DFT results

With r2SCAN meta-GGA, we obtain for AlFe₃Hf₂ (space group P6₃/mmc, No. 194) a log moment slope with log volume of 1.50 and a hydrostatic bulk modulus of 143 GPa.